With LDA, we obtain for Sc<sub>4</sub>SiAsS<sub>2</sub> (space group P2/m, monoclinic) a DOS within ~0.4 eV of E<sub>F</sub> of 0.297 states/eV per atom.
Calculations on Si substituting for Ga (site 2 of 3) in Ba2Au3Ga4Ge (space group C222) (1 in 12) with r2SCAN yield a lattice parameter along the a axis of 6.502 angstrom, a b of 6.545 angstrom, a unit cell dimension c of 10.63 angstrom, a ⟨d<sub>NN</sub>⟩ (dopant site, 4-fold coordination) of 2.574 angstrom and a ΔV<sub>atom</sub>/V<sub>atom</sub> of -0.569 %.
Calculations on Mg<sub>3</sub>La<sub>4</sub>Y (space group P4/mmm, tetragonal) with PBEsol yield a V/N of 30.8 Å³ per atom.
Calculations on HgZn<sub>3</sub>SeTe<sub>3</sub> (space group R3m, rhombohedral) with PBEsol yield a formation energy per atom of -0.36 eV atom⁻¹.